DFT results

With scalar-relativistic MP2, we obtain for the Ar + Y system (two neutral atoms in free space) (collision: head-on, energy: CM frame, electronic state: lowest found) (remark: not checked against measurements) a distance of closest approach (at 1000 eV) of 0.547 Å and a distance of closest approach (at 3000 eV) of 0.374 Å.